Calculated properties

Crystal, Symmetry, System, Theory, Remark, Result
CsK2Sc(PO4)2, P-3m1, -, r2SCAN, -, mean Cs on-site force constant 44 N/m; mean K on-site force constant 47 N/m; mean Sc on-site force constant 257 N/m; mean P on-site force constant 1003 N/m; mean O on-site force constant 318 N/m
Nb4GaSnC2, P-6m2, -, PBEsol+SOC, -, unscreened plasma frequency 4.7 eV; root-mean-square Fermi velocity 0.52 ×10⁶ m/s; Allen–Dynes logarithmically averaged phonon energy 24 meV; root-mean-square phonon energy ħω_2 weighted by electron–phonon coupling 35 meV; product λ⟨ω²⟩ of electron-phonon coupling strength and mean-square phonon energy 590 meV²; phonon energy at which the cumulative electron-phonon coupling λ(ω) reaches half its total 23 meV
RuP3O9, C2/c, -, r2SCAN, -, formation energy relative to the convex hull 16 meV atom⁻¹; cohesive energy E_c 5.23 eV atom⁻¹; mass per unit volume 3.46 g/cc
In4SnS8, R3m, -, r2SCAN, -, "maximum thickness-shear-mode (TSM) coupling coefficient k² 0.6 %; largest thin-film piezoelectric coefficient e_31,f 0.19 C/m²; max. energy harvesting FoM 0.32 GPa"
Cs3Mo2O7Br, P6_3/mmc, -, r2SCAN, -, 298 K rms displacement ⟨u_c²⟩^(1/2) of bromine atoms 0.141 Å; Br RMS displacement ⊥ c at 298 K 0.209 Å
In2HfS3, P21/m, holes, r2SCAN+SOC, "The undoped crystal's own electrons and holes change the coefficient by 10 μV/K or more up to 10¹⁹ per cm³ at 300 K, up to 10²⁰ at 600 K and up to 10²⁰ at 900 K, and the second set's often at heavier doping and lower temperature too. Those values, of which some even have their sign reversed, hang on the gap, and on giving electrons and holes the same relaxation time. r2SCAN usually makes a gap too narrow. HSE06 gives these bands a gap of 0.11 eV", thermoelectric power at 600 K and a carrier density of 1e+18 cm⁻³ -20 μV/K; thermoelectric power at 600 K and a carrier density of 1e+19 cm⁻³ 3 μV/K; thermoelectric power at 600 K and a carrier density of 1e+20 cm⁻³ 106 μV/K; thermoelectric power at 600 K and a carrier density of 1e+21 cm⁻³ 24 μV/K
ordered Mg0.5Zn0.5Te0.5Se0.5, R3m, -, r2SCAN, -, refractive index for light polarized perpendicular to the c axis 2.441; n (E ∥ c) 2.356
GaSbO4, P2_1/c, at a temperature of 600 K, r2SCAN, -, phonon frequency below which 50% of the heat is carried for a grain size of 100 nm 120 1/cm; phonon frequency below which 90% of the heat is carried for a grain size of 100 nm 310 1/cm